First-principles data

| Compound | Space group | System | Method | Remark | Result |
|---|---|---|---|---|---|
| HfN | Fm-3m | isolated [100] nanowire with a diameter of 0.76 nm, made, 18 atoms/cell, cell formula Hf9N9 | RPBE on rescaled r2SCAN geometries | - | density of states at the Fermi level 0.454 states/(eV atom) |
| α-cristobalite SiO2(101) with 4.9 single silanols per nm² | - | N atom (in C6H18HfN3; bonded to 2 C and Hf; one of 3 alike) of the adsorbed product of the step O-H* + HfCp(NMe2)3 → O-Hf(NMe2)3* + CpH, coverage 0.61 per nm² | PBEsol ΔSCF on r2SCAN+rVV10 geometries | not checked against measurements; the product may have lower forms | core-level N 1s binding-energy shift (relative to N bonded to 2 C and Hf in gaseous HfCp(NMe2)3, a mean over 3 such atoms) 0.22 eV |
| P migration toward the interior of Ti5Si3 at its Si/Ti-terminated (0001) facet | - | P at 2.1 at./nm², from its strongest binding site on the surface to its strongest within 2.15 Å below it | BEEF-vdW + harmonic transition-state theory on rescaled rev-vdW-DF2 geometries and vibrations | not checked against measurements | log10 of the rate constant in s⁻¹ (200 °C) -12.3; log10 of the rate constant in s⁻¹ (300 °C) -7.9; log10 of the rate constant in s⁻¹ (400 °C) -4.9 |
| Ru2Al3 | I4/mmm | Si migration by the vacancy mechanism, starting from Si on Ru's site and a vacancy of Ru, whose lowest pair has Si moved to Al's site | optB86b-vdW on r2SCAN geometries | the same calculation in r2SCAN missed its lab check; may not be converged with the cell's size; an upper bound | activation energy of diffusion at a fixed vacancy concentration 2.00 eV |
| clean AlN(10-10) with adsorbed W(CO)6 | - | adsorbed without dissociation, 1.08/nm² | HSE06-D3//r2SCAN+rVV10 | not checked against measurements; at best metastable, as a reacted form is lower in r2SCAN+rVV10; a bond of the surface opens | adsorption energy (negative if bound) -4.12 eV |
| formation of [Rh(NH3)3(H2O)3]³⁺ from [Rh(NH3)2(H2O)4]³⁺ and NH3 in water with loss of H2O | - | - | DLPNO-CCSD(T)/CBS//B3LYP-D4 plus ωB97M-V/SMD solvation with no outer waters | the same calculation in ωB97M-V/SMD missed its lab check; the method's mean absolute error on like measurements is 9.5 log units | log10 of the binding constant at 25 °C 13.0 |
| polar orthorhombic (Pca21) ZrO2 with Mg on 6.25% of the cation sites and W on 6.25% of the cation sites | - | stress-free, one quasi-random Zr28Mg2W2O64 cell, uniform polarization reversal through the tetragonal structure | r2SCAN+rVV10 | - | volume per cation site (at the transition state) 33.74 Å³; computed band gap (at the transition state) 3.2 eV |
| amorphous indium gallium zinc oxide with an atomic ratio of In:Ga:Zn = 1:4:1 | - | Ga atom (bonded to 4 O; 3.38 Å from the defect) at interstitial H (charge -1; as a hydroxyl; nearest metals Ga at 2.4 Å, In at 2.7 Å, Ga at 3.0 Å, Ga at 3.3 Å and Ga at 3.4 Å) | LAK on r2SCAN geometries | such values missed their lab check; a learned potential made the glass; metals trap two of the electrons, and in HSE06 such forms are almost never as stable as charge +1; includes a lasting rearrangement of the glass | quadrupole coupling C_Q of ⁷¹Ga 31.3 MHz |
| Ru(0001), with a quarter layer of O in hcp hollows (2×2) | - | band of the in-plane vibration of H bonded to three Ru (the lower in wavenumber of 2 such; one mode per cell) at the reacting site after the step MeOH → OMe* + H* (MeOH dissociates at a bond to H), 1.0 nm² cell | GGA-PBEsol | such values missed their lab check in r2SCAN+rVV10; the product may have lower forms | harmonic wavenumber 756 cm-1 |
| clean (2×2)-reconstructed InN(000-1) with indium adatoms | - | reaction SiH4(g) → SiH3* + H* (dissociative adsorption; SiH3 goes to the N rest atom and H to the In adatom) at an adatom and the nearest rest atom (bare In and bare N), cell cross-section 1.30 nm² parallel to the surface | rev-vdW-DF2//r2SCAN+rVV10 | not checked against measurements | adsorption energy before reaction (negative if bound) -0.56 eV; reaction energy (from the separated reactants to the product) -2.87 eV |
| O_i point defect near the interface of a-Al2O3 on a-In3GaZn2O8 | - | 2.2 Å from interface 1 inside amorphous Al2O3, coordinated by 1 Al + 1 In + 1 O in the +2 charge state and by 2 Al + 1 In in the -2 state | HSE06 | one site in one model; the defect moves or rebonds away from this site; not converged with the cell's size; its depth differs with its charge; this method missed its lab check; includes rebonding | mass-weighted displacement ΔQ between the charge states (-1/-2) 8.5 amu^½ Å |
| gas-phase protolysis NiCp2 + CH3CH2OH → Ni(CH3CH2O)Cp + CpH | - | - | ωB97X-D3(BJ) | - | Ni-C distance (reacting bond in the first reactant) 2.19 Å; Ni-C Mayer bond order (reacting bond in the first reactant) 1.87; Hirshfeld charge on the Ni in the first reactant 0.23 e; H-O distance (reacting bond in the second reactant) 0.96 Å; H-O Mayer bond order (reacting bond in the second reactant) 0.98 |